DFT results

Within HSE06-D3(BJ)//r2SCAN+rVV10, the ligand transfer F* + BF2Cl → Cl* + BF3, which hands Cl to a top Hf atom (originally bonded to 6 F) on HfF4(100) (1.52 nm² cell) (remark: not checked against measurements) is found to have a most strongly bound state energy found, relative to the isolated reactants of -1.10 eV and a ΔE_rxn from the most strongly bound state found to the separated products of 0.64 eV.